We ran r²SCAN on the point defect V_Th^0 in ThPt2 [Fd-3m] (simulation box of 24 atoms) and found that its electronic density of states near the Fermi level (within about 0.4 eV) is 0.537 states/eV per atom.